r²SCAN predicts that cubic ScPtAuIn [F-43m] has a position of the reflectivity dip of 440 nm and a R_min at the reflectivity dip of 34 %.